We ran r2SCAN on a (110) film of YMnAu4 (about 8 Å thick, with Ag for the outermost Au) and found that its electron work function is 4.02 eV.
When a sheet of MoTlOI4 (C2) (2 layers) is calculated with r2SCAN+rVV10 (remark: not the ground state), the cleavage energy Ecl is 0.28 J/m2.
We ran BEEF-vdW on P substituting for S (site 2 of 2) in Zr3S2Se4 (P3m1) (12.5% P) (remark: doubtful: the moment doesn't fit the electron count, so bands are partly filled on this k-mesh) and found that its calculated E_LUMO − E_HOMO is 0.000 eV.
When Cu substituting for Pd (site 2 of 4) in LaY2Pd9 (P4/mmm, #123) (on 1 of 18 sublattice sites) is calculated with MACE-MPA-0 (machine-learned potential), the ΔE_sub is 0.69 eV.
When Ta substituting for Sr (site 1 of 2) in Sr3SbO6 (R-3, #148) (on 1 of 12 sublattice sites) is calculated with HSE06, the DOS near EF (about ±0.4 eV) is 0.293 states/eV per atom.
When Pb substituting for Al (site 1 of 2) in In4Al2P5As (Pmm2) (1 in 4) is calculated with PET-OMat-S (machine-learned potential), the ΔE_sub is 1.87 eV.
When the (001) surface plane of Co8Ga (I4/mmm, #139) (3.5-Å-thick slab) is calculated with HSE06 (remark: doubtful: the cells may be in different spin or electronic states, so their differences needn't come from the stated change), the magnetization M is 1.67 μB/atom.
We ran PET-OMAD-S (machine-learned potential) on the (001) surface of Rb2CdCl2Br2 (I4/mmm) (8.4 Å film) and found that its γ_surf is 0.07 J/m2.
We ran SOGGA11 on BaGeP2 (I-42d, #122) and found that its atomic volume is 25.6 Å³ per atom.
We ran HSE06 on the (11-20) surface plane of ordered Cd0.8Zn0.2S0.8Te0.2 (R3m, #160) (8.3-Å-thick slab) and found that its γ_surf is 0.24 J/m2.
When the (010) surface plane of PdAu6In2 (C2/m, #12) (6.2-Å-thick slab) is calculated with HSEsol (remark: doubtful: it includes the strain energy of another functional's geometry), the γ_surf is 1.20 J/m2.
When the (10-10) surface plane of TiPdIn (P-62m, #189) (4.4-Å-thick slab) is calculated with vdW-DF, the DOS near EF (about ±0.2 eV) is 1.114 states/eV per atom, the spin polarization near the Fermi level is 21.28 % and the largest atomic spin magnetic moment is 0.533 μ_B.
We ran AM05 on the (010) surface plane of ordered Mg0.5Zn1.5Rh (P21/m, #11) (4.0-Å-thick slab) (remark: doubtful: it includes the strain energy of another functional's geometry) and found that its γ_surf is 1.78 J/m2.
When the (110) surface plane of MgMnAu2 (Fm-3m, #225) (9.0-Å-thick slab) is calculated with HSE06 (remark: doubtful), the DOS near EF (about ±0.2 eV) is 0.356 states/eV per atom.
When the neutral B interstitial in ScZnGa5 (P4/mmm, #123) (28-atom simulation cell) is calculated with r2SCAN, the DOS near EF (about ±0.4 eV) is 0.334 states/eV per atom.
We ran BEEF-vdW on a neutral N vacancy (site 3 of 3) in Hf5TiN5 (C2/m) (33-atom cell) and found that its DOS near EF (about ±0.4 eV) is 0.436 states/eV per atom.
We ran HSE06 on the (10-11) surface plane of AlB2-type YSi2 (13.1-Å-thick slab) and found that its calculated E_gap is 0.00 eV. As measured, bulk YSi2 (phase not stated) has a band gap of 0 eV (metallic, no gap).
When the (100) surface plane of Au2Ag (Pnma, #62) (11.6-Å-thick slab) is calculated with WC (remark: doubtful: the k-mesh, or the interpolation on it, may be too coarse), the electron work function is 4.75 eV.
We ran LDA on the (100) surface plane of YZnRhGe2 (I-4m2, #119) (8.0-Å-thick slab) and found that its γ_surf is 1.58 J/m2.
When As substituting for Sb in LaAuSb (P63/mmc, #194) (on 1 of 12 sublattice sites) is calculated with r2SCAN, the unit-cell parameter a is 4.672 angstrom, the c-axis lattice parameter is 17.08 angstrom, the doped-site bond distance d_avg, averaged over the 3 nearest neighbours is 2.755 angstrom and the volumetric strain based on volume per atom is -0.909 %.
We ran BEEF-vdW on the (110) surface plane of Zr5Se4 (I4/m, #87) (21.9-Å-thick slab) and found that its electron work function is 3.72 eV.
When Ti3Ir2Pt (P4/mmm, #123) is calculated with SevenNet-l3i5 (machine-learned potential), the minimum optical phonon frequency ω_min at the Γ point (imaginary modes negative) is 57.75 1/cm.
When Al2GaB3N6 (P31m, #157) is calculated with LAK, the average electron effective mass is 0.64 m₀.
When a neutral Rh vacancy (site 3 of 3) in Mo3Rh5 (Amm2, #38) (Rh-rich limit, 32-atom supercell) is calculated with PBEsol, the formation energy is 3.22 eV.